{"compound": "SnGeSe3", "space_group": "P21/c", "system": "sheet, 1 layer", "method": "HISS", "E_vac − E_CBM [eV]": 3.56}
{"compound": "PdAuAl4", "space_group": "P4/mmm", "system": "(101) surface, 10.3 Å film", "method": "HSE", "remark": "doubtful: it includes the strain energy of another functional's geometry", "surface energy per unit area [J m-2]": 1.21}